First-principles data

According to GGA-PBEsol, VTaHf2Li4 in Pmm2 (periodic 1/1 multilayer) has a volume of 17.7 Å³/atom.